{"formula": "InGa2Te3", "case": "neutral Ga-on-Te antisite (site 6 of 6) in a sheet, 36-atom host supercell, chemical potentials taken from the elemental phases", "xc": "LDA", "remark": "doubtful: it includes the strain energy of another functional's geometry", "E_form [eV]": 2.88}
{"formula": "NaBaAgSnS4", "sg": "I-4, no. 82", "case": "neutral vacant Ba site, 32-atom host supercell, chemical potentials taken from the elemental phases", "xc": "r2SCAN", "E_form [eV]": 6.47}
{"formula": "CoCrFeO4", "sg": "Imma, no. 74", "case": "neutral interstitial O, 28-atom host supercell, chemical potentials taken from the elemental phases", "xc": "r2SCAN", "remark": "not the ground state", "E_form [eV]": 2.20}
{"formula": "Sr2ZnNSb", "sg": "P21/m, no. 11", "case": "neutral Sb-on-Zn antisite, 30-atom host supercell, chemical potentials taken from the elemental phases", "xc": "r2SCAN", "E_form [eV]": 1.74}
{"formula": "HfNbZn2", "sg": "P4/mmm", "case": "neutral Hf vacancy, 32-atom cell, from the pure elements", "xc": "PBEsol", "E_form [eV]": 2.64}
{"formula": "V6RuPd", "sg": "Pm-3, no. 200", "case": "neutral vanadium-on-Ru antisite, 32-atom host supercell, chemical potentials taken from the elemental phases", "xc": "PET-OMat-S (machine-learned potential)", "E_form [eV]": 0.82}
{"formula": "Cs2NaLuAt6", "sg": "Fm-3m", "case": "neutral At vacancy, 30-atom cell, from the pure elements", "xc": "r2SCAN", "E_form [eV]": 3.44}
{"formula": "SrZn3Ga", "sg": "I4mm, no. 107", "case": "neutral vacant Ga site, 25-atom host supercell, chemical potentials taken from the elemental phases", "xc": "r2SCAN", "E_form [eV]": 1.40}
{"formula": "Ca3Au4Ge2", "sg": "C2/m, no. 12", "case": "neutral vacant Au site (9-fold site), 36-atom host supercell, chemical potentials taken from the elemental phases", "xc": "rMS-RPBEl", "remark": "doubtful: it includes the strain energy of another functional's geometry", "E_form [eV]": 1.47}
{"formula": "In5GaSe6", "sg": "P3m1, no. 156", "case": "neutral Ga-on-In antisite (site 4 of 5), 36-atom host supercell, chemical potentials taken from the elemental phases", "xc": "vdW-DF-cx", "remark": "doubtful: it includes the strain energy of another functional's geometry", "E_form [eV]": -0.13}
{"formula": "Cd3SnTe4", "sg": "I-42m, no. 121", "case": "neutral vacant Cd site (site 2 of 2), 32-atom host supercell, chemical potentials taken from the elemental phases", "xc": "MACE-MPA-0 (machine-learned potential)", "E_form [eV]": 0.63}
{"formula": "PbC4O4", "sg": "I41/amd, no. 141", "case": "neutral vacant C site (2-fold site), 36-atom host supercell, chemical potentials taken from the elemental phases", "xc": "HSE06", "E_form [eV]": 1.75}
{"formula": "PdMoP2", "sg": "P63/mmc", "case": "neutral P-on-Pd antisite, 32-atom cell, from the pure elements", "xc": "mBEEF", "remark": "doubtful: it includes the strain energy of another functional's geometry", "E_form [eV]": 2.86}
{"formula": "Au14AgAl", "sg": "P4/mmm, no. 123", "case": "neutral Al-on-Au antisite (site 3 of 5), 32-atom host supercell, chemical potentials taken from the elemental phases", "xc": "SevenNet-l3i5 (machine-learned potential)", "E_form [eV]": -0.91}
{"formula": "MgAgZn2", "sg": "I-4m2, no. 119", "case": "neutral Zn-on-Ag antisite, 32-atom host supercell, chemical potentials taken from the elemental phases", "xc": "r2SCAN", "E_form [eV]": 0.27}
{"formula": "TlGeVCl6", "sg": "P312", "case": "neutral Li interstitial, 27-atom cell, from the pure elements", "xc": "MACE-MPA-0 (machine-learned potential)", "E_form [eV]": -2.25}